DFT results

With rev-vdW-DF2, we obtain for TiMoSe4 in P-6m2, #187 (at 6 GPa) a V/N of 19.1 Å³/atom.

With rev-vdW-DF2, we obtain for NiC3P4 in I-42m, #121 (at 4 GPa) a V/N of 11.2 Å³/atom.